| Crystal | Space group | Theory | Result | observed |
|---|---|---|---|---|
| tetragonal MgGa2GeP4 | No. 121 | HSE06 | calculated least direct gap 2.22 eV; density 3.53 g/cm³; energy above competing phases 17 meV/atom | - |
| cubic LiTiPtTl | No. 216 | HSE06 | calculated least direct gap 1.87 eV; calculated band gap with spin-orbit coupling 1.25 eV | - |
| monoclinic Lu3Cu6ScIn2O12 | No. 12 | r2SCAN+U | calculated least direct gap 1.88 eV; calculated band gap with spin-orbit coupling 1.86 eV | - |
| GeSiF6 | C2/c | HSE06 | calculated least direct gap 7.09 eV; calculated band gap with spin-orbit coupling 7.05 eV | - |
| orthorhombic MgCd3Sb8 | No. 21 | HSE06 | calculated least direct gap 0.72 eV | - |
| tetragonal AgBe2AlTe4 | No. 121 | HSE06 | calculated least direct gap 2.70 eV; calculated band gap with spin-orbit coupling 2.16 eV; density 5.22 g/cm³; energy above competing phases 49 meV/atom | - |
| tetragonal MgHg2CdTe4 | No. 121 | HSE06 | calculated least direct gap 1.11 eV | - |
| rhombohedral CuIrO2 | No. 166 | r2SCAN+U | calculated least direct gap 1.55 eV | - |
| cubic Cd3BeSe4 | No. 215 | HSE06 | calculated least direct gap 2.12 eV; calculated band gap with spin-orbit coupling 1.98 eV | - |
| TlHg3Cd3SnAs3Se12 | P1 | HSE06 | calculated least direct gap 2.37 eV | - |
| tetragonal boron monoxide | No. 122 | HSE06 | calculated least direct gap 4.85 eV | - |
| orthorhombic tungstic oxide | No. 41 | HSE06 | calculated least direct gap 3.22 eV; density 6.87 g/cm³; energy above competing phases 11 meV/atom | WO3 (P21/c): smallest direct gap = 3.5 eV (direct optical gap, photoelectrochemical), density = 7.16 g/cm³ |